Calculated properties

## Li2AgAuHfS4 (space group I222)
DFT (PBEsol) results
transverse speed of sound in a polycrystal: 1.776 km/s
elastic Debye temperature: 213.1 K

## LaCuSnS<sub>3</sub> (space group P2<sub>1</sub>/m)
DFT (PBEsol) results
transverse speed of sound in a polycrystal: 1.778 km/s
elastic Debye temperature: 208.8 K